Computed values

[ωB97M-V/SMD//B3LYP-D4 with 12 explicit outer waters and a learned potential's vibrations] aqueous conversion of [Cu(C2H8N2)(H2O)]⁺ (T-shaped, singlet, ligand bound by 2 amine N) to [Cu(C2H8N2)(H2O)2]⁺ (tetrahedral, singlet, ligand bound by 2 amine N), balanced by liquid water; ligand, in any protonation state: ethylenediamine (remark: not checked against measurements; unsure by about 10 kJ/mol): ΔG° at 25 °C = 2.0 kJ/mol
[LC-ωPBE-D3(BJ)/SMD//B3LYP-D4 with no outer waters] aqueous conversion of [NbO(OH)(H2O)4]²⁺ (distorted octahedral, singlet) to [NbO(OH)(H2O)5]²⁺ (pentagonal bipyramidal, singlet), balanced by liquid water (remark: not checked against measurements): ΔG° at 25 °C = 19.2 kJ/mol
[ωB97M-V/SMD//B3LYP-D4 with no outer waters] aqueous conversion of [Y(H2PO4)(H2O)7]²⁺ (square antiprismatic, singlet, ligand bound by 1 phosphoryl O, protonated at phosphoryl O ×2) to [Y(H2PO4)(H2O)6]²⁺ (capped trigonal prismatic, singlet, ligand bound by 1 phosphoryl O, protonated at phosphoryl O ×2), balanced by liquid water; ligand, in any protonation state: phosphate (remark: not checked against measurements): ΔG° at 25 °C = 3.4 kJ/mol
[ωB97M-V/SMD//B3LYP-D4 with 12 explicit outer waters and a learned potential's vibrations] aqueous conversion of [Bi(HO2)(OH)(H2O)3]⁺ (square pyramidal, singlet, ligand bound by 1 O, protonated at O) to [Bi(HO2)(OH)(H2O)4]⁺ (octahedral, singlet, ligand bound by 1 O, protonated at O), balanced by liquid water; ligand, in any protonation state: peroxide (remark: not checked against measurements; unsure by about 10 kJ/mol): ΔG° at 25 °C = 8.0 kJ/mol
[LC-ωPBE-D3(BJ)/SMD//B3LYP-D4 with no outer waters] the aqueous conversion of [Zr(CHO2)(OH)3(H2O)2] (distorted octahedral, singlet, ligand bound by 1 carboxyl O) to [Zr(CHO2)(OH)3(H2O)] (octahedral, singlet, ligand bound by 2 carboxyl O), balanced by liquid water; ligand, in any protonation state: formate (remark: not checked against measurements): ΔG° at 25 °C = 9.4 kJ/mol
[PBE0-D3(BJ)/SMD//B3LYP-D4 with no outer waters] the aqueous conversion of [Co(C4H3O6)(H2O)3]⁻ (octahedral, quartet, ligand bound by 1 alcohol O, 1 alcohol OH and 1 carboxyl O, protonated at coordinated alcohol O) to [Co(C4H4O6)(OH)(H2O)4]⁻ (octahedral, quartet, ligand bound by 1 carboxyl O, protonated at alcohol O ×2), balanced by liquid water; ligand, in any protonation state: L-tartrate (remark: not checked against measurements): ΔG° at 25 °C = 17.6 kJ/mol
[ωB97M-V/SMD//B3LYP-D4 with no outer waters] formation of trigonal bipyramidal [CdF2(H2O)3] (singlet) from distorted octahedral [CdF2(H2O)4] (singlet) in water, balanced by liquid water (remark: not checked against measurements): ΔG° at 25 °C = -3.3 kJ/mol
[PBE0-D3(BJ)/SMD//B3LYP-D4 with no outer waters] aqueous conversion of [Cu(C2H3O2)(H2O)5]⁺ (octahedral, doublet, ligand bound by 1 carboxyl O) to [Cu(C2H3O2)(H2O)4]⁺ (square pyramidal, doublet, ligand bound by 1 carboxyl O), balanced by liquid water; ligand, in any protonation state: acetate (remark: not checked against measurements): ΔG° at 25 °C = -2.8 kJ/mol
[ωB97M-V/SMD//B3LYP-D4 with no outer waters] aqueous conversion of [Ge(C2H4NO2)(OH)3(H2O)] (distorted octahedral, singlet, ligand bound by 1 amine N and 1 carboxyl O) to [Ge(C2H5NO2)(OH)4] (trigonal bipyramidal, singlet, ligand bound by 1 carboxyl O, protonated at amine N), balanced by liquid water; ligand, in any protonation state: glycinate (remark: not checked against measurements): ΔG° at 25 °C = 3.7 kJ/mol
[ωB97M-V/SMD//B3LYP-D4 with no outer waters] aqueous conversion of [Fe(C6H5O7)(OH)(H2O)2]⁻ (octahedral, sextet, ligand bound by 1 alcohol O and 2 carboxyl O, protonated at carboxyl O) to [Fe(C6H5O7)(OH)(H2O)2]⁻ (octahedral, sextet, ligand bound by 1 alcohol OH and 2 carboxyl O, protonated at coordinated alcohol O), ligand, in any protonation state: citrate (remark: not checked against measurements): ΔG° at 25 °C = 4.9 kJ/mol
[PBE0-D3(BJ)/SMD//B3LYP-D4 with no outer waters] the aqueous conversion of [Ge(C2H3O2)(OH)3(H2O)] (trigonal bipyramidal, singlet, ligand bound by 1 carboxyl O) to [Ge(C2H4O2)(OH)4] (trigonal bipyramidal, singlet, ligand bound by 1 carboxyl O, protonated at carboxyl O), balanced by liquid water; ligand, in any protonation state: acetate (remark: not checked against measurements): ΔG° at 25 °C = 0.5 kJ/mol
[ωB97M-V/SMD//B3LYP-D4 with no outer waters] the aqueous conversion of [La(C5H7O2)(H2O)7]²⁺ (tricapped trigonal prismatic, singlet, ligand bound by 2 carbonyl O) to [La(C5H7O2)(H2O)5]²⁺ (capped octahedral, singlet, ligand bound by 2 carbonyl O), balanced by liquid water; ligand, in any protonation state: acetylacetonate (remark: not checked against measurements): ΔG° at 25 °C = 9.4 kJ/mol